WK$_{2}$Br$_{6}$ (I4/m) / r2SCAN+U+rVV10 / average frequency weighted by the K partial VDOS 85 cm^-1 / average frequency weighted by the W partial VDOS 129 cm^-1 / average frequency weighted by the Br partial VDOS 109 cm^-1
ordered Mg<sub>0.5</sub>Cd<sub>0.5</sub>Te (Amm2) / r2SCAN+rVV10 / average frequency weighted by the Mg partial VDOS 224 cm^-1 / average frequency weighted by the Cd partial VDOS 94 cm^-1 / average frequency weighted by the Te partial VDOS 96 cm^-1